r2SCAN gives Ge2SCl2 (Cmcm) (gap: own, wavelength: 589, thickness: 500) a calculated optical absorption edge minus bandgap of 0.00 eV, a calculated Kane energy at the minimum direct band gap of 3.00 eV, a polarization anisotropy of the absorption onset of 2.54 eV, an abs. coeff. (589 nm) of 17.12 per μm, a theoretical maximum solar cell efficiency for a film 500 nm thick of 22.0 % and a RI at 589 nm of 2.64.

r2SCAN+rVV10 predicts that ZnSnTe5 (I-4) (gap: own, wavelength: 589, thickness: 500) has a calculated optical absorption edge minus bandgap of 0.11 eV, a calculated Kane energy at the minimum direct band gap of 0.77 eV, a polarization anisotropy of the absorption onset of 0.35 eV, an abs. coeff. (589 nm) of 38.76 per μm and a theoretical maximum solar cell efficiency for a film 500 nm thick of 27.5 %.

r2SCAN predicts that Li3YBi2Se2S4 (P-3m1) (gap: own, wavelength: 589, thickness: 500) has a calculated optical absorption edge minus bandgap of 0.45 eV and a calculated Kane energy at the minimum direct band gap of 0.65 eV.

an independent-particle absorption spectrum (r2SCAN, shifted to HSE06's gap) gives cesium hexafluorohafnate (P-3m1) (gap: HSE06, wavelength: 589, thickness: 500) a calculated optical absorption edge minus bandgap of 0.17 eV and a polarization anisotropy of the absorption onset of 0.09 eV.

an independent-particle absorption spectrum (r2SCAN, shifted to G0W0's gap) gives Zr2Se3S (R-3m) (gap: G0W0, wavelength: 1550, thickness: 500) a calculated optical absorption edge minus bandgap of 0.09 eV and a polarization anisotropy of the absorption onset of 0.12 eV.

an independent-particle absorption spectrum (r2SCAN+rVV10, shifted to G0W0's gap) gives NaAsTe2 (R-3m) a calculated optical absorption edge minus bandgap of 0.29 eV.

an independent-particle absorption spectrum (r2SCAN+rVV10, shifted to G0W0's gap) predicts that CsLiBe2Cl6 (P1) (gap: G0W0, wavelength: 157, thickness: 500) has a calculated optical absorption edge minus bandgap of 0.23 eV, a RI at 157 nm of 1.84 and a 157 nm birefringence of 0.014.

an independent-particle absorption spectrum (r2SCAN, shifted to HSE06's gap) gives ZnHfN2 (P3m1) (gap: HSE06, wavelength: 589, thickness: 500) a calculated optical absorption edge minus bandgap of 0.41 eV, a RI at 589 nm of 2.73 and a 589 nm birefringence of 0.187.

an independent-particle absorption spectrum (r2SCAN+rVV10, shifted to HSE06's gap) predicts that LaAgCdP2 (P3m1) (gap: HSE06, wavelength: 589, thickness: 500) has a calculated optical absorption edge minus bandgap of 0.50 eV, a polarization anisotropy of the absorption onset of 0.18 eV, an abs. coeff. (589 nm) of 17.74 per μm, a theoretical maximum solar cell efficiency for a film 500 nm thick of 19.2 %, a RI at 589 nm of 5.19 and a 589 nm birefringence of 0.359.

an independent-particle absorption spectrum (r2SCAN, shifted to G0W0's gap) predicts that NaCa3SnSb (Pmn21) (gap: G0W0, wavelength: 700, thickness: 500) has a calculated optical absorption edge minus bandgap of 0.05 eV, a RI at 700 nm of 3.94 and a 700 nm birefringence of 0.463.

r2SCAN predicts that Cs2InBiH2 (Imm2) (gap: own, wavelength: 589, thickness: 500) has a calculated optical absorption edge minus bandgap of 0.11 eV, a calculated Kane energy at the minimum direct band gap of 0.27 eV, a polarization anisotropy of the absorption onset of 0.47 eV, an abs. coeff. (589 nm) of 13.68 per μm, a theoretical maximum solar cell efficiency for a film 500 nm thick of 28.8 % and a RI at 589 nm of 3.30.

an independent-particle absorption spectrum (r2SCAN, shifted to HSE06's gap) gives ZnAl2S4 (R-3m) (gap: HSE06, wavelength: 589, thickness: 500) a calculated optical absorption edge minus bandgap of 1.19 eV, a RI at 589 nm of 2.35 and a 589 nm birefringence of 0.076.

an independent-particle absorption spectrum (r2SCAN+rVV10, shifted to G0W0's gap) gives thoreaulite (SnTa2O6) (gap: G0W0, wavelength: 589, thickness: 500) a calculated optical absorption edge minus bandgap of 0.10 eV, a RI at 589 nm of 2.31 and a 589 nm birefringence of 0.158. When SnTa2O6 (C2/c) is measured, the refractive index is 2.418 (at 589 nm, middle principal value).

an independent-particle absorption spectrum (r2SCAN, shifted to HSE06's gap) gives K2SnP2 (Ibam) (gap: HSE06, wavelength: 589, thickness: 500) a calculated optical absorption edge minus bandgap of 0.32 eV, a polarization anisotropy of the absorption onset of 0.12 eV, an abs. coeff. (589 nm) of 0.00 per μm, a theoretical maximum solar cell efficiency for a film 500 nm thick of 12.7 %, a RI at 589 nm of 2.70 and a 589 nm birefringence of 0.381.

r2SCAN gives BaInAsO (Cmc21) (gap: own, wavelength: 589, thickness: 500) a calculated optical absorption edge minus bandgap of 0.66 eV, a calculated Kane energy at the minimum direct band gap of 0.57 eV, a polarization anisotropy of the absorption onset of 0.53 eV, an abs. coeff. (589 nm) of 7.63 per μm, a theoretical maximum solar cell efficiency for a film 500 nm thick of 18.5 % and a RI at 589 nm of 3.19.

r2SCAN+rVV10 gives CsScTe2 (P63/mmc) (gap: own, wavelength: 589, thickness: 500) a calculated optical absorption edge minus bandgap of 0.58 eV, a calculated Kane energy at the minimum direct band gap of 1.96 eV, a polarization anisotropy of the absorption onset of 0.29 eV, an abs. coeff. (589 nm) of 17.27 per μm, a theoretical maximum solar cell efficiency for a film 500 nm thick of 16.6 % and a RI at 589 nm of 3.44.

an independent-particle absorption spectrum (r2SCAN+rVV10, shifted to HSE06's gap) gives RaHfS3 (I4/mcm) (gap: HSE06, wavelength: 589, thickness: 500) a calculated optical absorption edge minus bandgap of 0.21 eV, a RI at 589 nm of 3.29 and a 589 nm birefringence of 0.012.

an independent-particle absorption spectrum (r2SCAN+rVV10, shifted to HSE06's gap) predicts that Li2Br3O2(ClO2) (P1) (gap: HSE06, wavelength: 589, thickness: 500) has a calculated optical absorption edge minus bandgap of 0.11 eV, a polarization anisotropy of the absorption onset of 0.14 eV, an abs. coeff. (589 nm) of 0.00 per μm, a theoretical maximum solar cell efficiency for a film 500 nm thick of 3.7 %, a RI at 589 nm of 1.91 and a 589 nm birefringence of 0.754.

an independent-particle absorption spectrum (PBEsol, shifted to HSE06's gap) gives KAuPo (Pmma) (gap: HSE06, wavelength: 589, thickness: 500) a calculated optical absorption edge minus bandgap of 0.92 eV, a polarization anisotropy of the absorption onset of 0.13 eV, an abs. coeff. (589 nm) of 0.05 per μm, a theoretical maximum solar cell efficiency for a film 500 nm thick of 7.4 %, a RI at 589 nm of 3.30 and a 589 nm birefringence of 1.696.

an independent-particle absorption spectrum (r2SCAN+rVV10, shifted to HSE06's gap) predicts that Ag2BeGeTe4 (I-4) (gap: HSE06, wavelength: 589, thickness: 500) has a calculated optical absorption edge minus bandgap of 0.35 eV, a polarization anisotropy of the absorption onset of 0.18 eV, an abs. coeff. (589 nm) of 43.69 per μm, a theoretical maximum solar cell efficiency for a film 500 nm thick of 23.4 %, a RI at 589 nm of 3.53 and a 589 nm birefringence of 1.184.

an independent-particle absorption spectrum (r2SCAN+rVV10, shifted to HSE06's gap) predicts that hafnium carbodiimide (C2/c) (gap: HSE06, wavelength: 589, thickness: 500) has a calculated optical absorption edge minus bandgap of 0.41 eV, a RI at 589 nm of 2.14 and a 589 nm birefringence of 0.922.

an independent-particle absorption spectrum (r2SCAN+rVV10, shifted to G0W0's gap) predicts that aluminum oxybromide (Pmmn) has a calculated optical absorption edge minus bandgap of 0.37 eV.

an independent-particle absorption spectrum (r2SCAN+D4, shifted to HSE06's gap) gives Li3Ge4Cl11 (C2) (gap: HSE06, wavelength: 589, thickness: 500) a calculated optical absorption edge minus bandgap of 0.07 eV, a RI at 589 nm of 2.11 and a 589 nm birefringence of 0.370.

an independent-particle absorption spectrum (r2SCAN, shifted to HSE06's gap) gives lutetium borate (C2/m) (gap: HSE06, wavelength: 400, thickness: 500) a calculated optical absorption edge minus bandgap of 0.75 eV, a polarization anisotropy of the absorption onset of 0.58 eV, an abs. coeff. (400 nm) of 0.00 per μm, a theoretical maximum solar cell efficiency for a film 500 nm thick of 0.0 % and an Abbe no. of 62.2.